Simulation summary

Crystal; Symmetry; System; Method; Mean transverse strain ε_trans [%]
MoS8V2W; P-6m2, #187; uniaxial strain ε = +1% along [1-100]; PBE+D3(BJ); -0.178
C2SiTi; P3m1, #156; uniaxial strain ε = -0.5% along [0001]; DFT (PBEsol); 0.143
Al3Mo; I4/mmm, #139; uniaxial strain ε = -0.8% along [110]; DFT (PBEsol); 0.133
BaNb3O6; R3m, #160; uniaxial strain ε = -0.5% along [0001]; DFT (PBEsol); 0.080
CFeMn2Zn; P4/mmm, #123; uniaxial strain ε = -0.8% along [001]; DFT (PBE); 0.249
Al2O3; R-3, #148; uniaxial strain ε = +2% along [0001]; DFT (PBEsol); -0.239
ScGe2SbTe5; P3m1; -1% uniaxial strain along [11-20]; rev-vdW-DF2; 0.279
InGaN2; P3m1; +1% uniaxial strain along [11-20]; DFT (PBE); -0.267
ordered Ni3Ge0.5Si0.5; P4/mmm, #123; uniaxial strain ε = +2% along [001]; DFT (PBE); -0.648
C6GeSi5; P3m1, #156; uniaxial strain ε = +1.5% along [11-20]; DFT (PBEsol); -0.234
hexagonal BN; -; uniaxial strain ε = +1.5% along [0001]; rev-vdW-DF2; 0.004
hexagonal close-packed Rh; -; uniaxial strain ε = -0.5% along [0001]; DFT (PBE); 0.160
CsNiCl3-type Br3CdCs; -; uniaxial strain ε = -0.5% along [0001]; DFT (PBEsol); 0.085
CNNaO; R3m, #160; uniaxial strain ε = +2.4% along [0001]; DFT (PBE); -0.807
Nb3Mo3Co7; R3m; +2% uniaxial strain along [0001]; DFT-LDA; -0.496
In2Ga2SSe3; P3m1; -3% uniaxial strain along [11-20]; PBE+D3(BJ); 0.681